First-principles data

Crystal	Space group	Theory	Remark	Highest phonon wavenumber at q = 0 (without LO–TO splitting) [cm-1]
tetragonal Mg₅PdSn	P4/mmm, tetragonal	PET-MAD-S 1.6 (machine-learned potential)	without LO-TO splitting	279